{"formula": "GaAs/In0.3125Ga0.6875As0.8125P0.1875 on GaAs(001)", "xc": "HSE06 + SOC", "CBO (second layer relative to the first layer) [eV]": -0.175, "VBO (first layer relative to the second layer) [eV]": -0.0375, "computed band gap of the first layer [eV]": 1.30, "computed band gap of the second layer [eV]": 1.09}
{"formula": "ZnxCd1−xSe (x = 0.5625)/Zn0.9375Mg0.0625S0.1875Se0.8125 on GaAs(001)", "xc": "HSE06 + SOC", "CBO (second layer relative to the first layer) [eV]": 0.467, "VBO (first layer relative to the second layer) [eV]": 0.239, "computed band gap of the first layer [eV]": 1.76, "computed band gap of the second layer [eV]": 2.47}
{"formula": "In0.5Al0.0625Ga0.4375P/Al0.8125Ga0.1875P0.75Sb0.25 on GaAs(001)", "xc": "HSE06 + SOC", "CBO (second layer relative to the first layer) [eV]": -0.221, "VBO (first layer relative to the second layer) [eV]": -0.266, "computed band gap of the first layer [eV]": 2.01, "computed band gap of the second layer [eV]": 1.53}
{"formula": "GaN/InxGa1−xN (x = 0.125) on ZnO(0001)", "xc": "HSE06 + SOC", "CBO (second layer relative to the first layer) [eV]": -0.291, "computed band gap of the first layer [eV]": 3.04, "computed band gap of the second layer [eV]": 2.69}